Computed values

Calculations on Ti-doped tetragonal Hf0.5Zr0.5O2 (P42/nmc) with 6.25% of the cation sites substituted (Hf15Zr15Ti2O64 SQS supercell, one configuration, matched to the polar phase's (001) plane at +1% biaxial strain, own lowest-energy orientation) with r2SCAN+rVV10 (remark: the tetragonal cell is distorted, and is tetragonal only on average) yield an average Born effective charge of Ti of 5.13 e, an average Born effective charge of Hf of 5.26 e, an average Born effective charge of Zr of 5.33 e and an average Born effective charge of O of -2.64 e.